Computed values

With HSE12s, we obtain for trigonal Fe₇Al₂ (No. 164) (+3.6% isotropic strain within the (0001) plane) a net magnetization of 2.41 μB per atom.
Calculations on rhombohedral LiFeF₆ (No. 148) ([0001], [112̄0] shear strain component = +3.6%) with MS-PBEl yield a net magnetization of 0.38 μB per atom.